Calculated properties

1. trigonal WTa2S2Se4 (P3m1, no. 156): r²SCAN+rVV10 average volume per atom 21.5 A^3/atom